First-principles data

CaInAlSe4 in I-4, tetragonal, +1% biaxial strain parallel to (100) by r2SCAN -> electron effective mass 0.33 electron masses
rhombohedral Ba2BiTaO6 by PBEsol (remark: doubtful: the cell's symmetry or starting geometry may have kept it from a lower structure) -> electron effective mass 0.48 electron masses
ordered GeS0.25Se0.75 in Pm, monoclinic, uniaxial strain ∥ [010]: +2%, transverse dimensions constant by mBJ (remark: doubtful) -> electron effective mass 0.32 electron masses
C5H4N2O3S2 in P-1 by r2SCAN+D3(BJ) -> electron effective mass 2.33 electron masses
BeSe in P63/mmc, at 6 GPa by LDA -> electron effective mass 0.43 electron masses
AgSc4AlSe8 in P-42m, tetragonal, [100] axis strained uniaxially by +1.2% by OFR2 -> electron effective mass 2.71 electron masses
ScOBr (scandium oxybromide) in Pmmn, orthorhombic by LDA (remark: doubtful) -> electron effective mass 1.44 electron masses
Cs2PdTe2 in Immm, orthorhombic by LDA -> electron effective mass 0.57 electron masses